Calculated properties

Compound & Case & Functional & Remark & ΔBE(In 3d) relative to the In mean in the defect-free film [eV] \\
\hline
amorphous indium gallium zinc oxide with an atomic ratio of In:Ga:Zn = 2:1:1 & In atom (with a share of the trapped electrons; neighbours O at 2.14, 2.23, 2.23 and 2.54 Å; nearest metal Ga at 2.80 Å; 1.75 Å from the defect) at an O vacancy with one H 2.1 Å away (charge -1; as H on metal; the missing O was bonded to 2 In and 1 Ga; the metals nearest to the vacant site are Ga at 1.5 Å, In at 1.7 Å, In at 2.3 Å, Ga at 3.8 Å and In at 3.9 Å) & HSE06 ΔSCF on r2SCAN geometries & not checked against measurements; a learned potential made the glass; metals trap two of the electrons, and in HSE06 such forms are almost never as stable as charge +1; without the cell's charged background, about 0.2 eV higher per unit of positive charge & -0.23 \\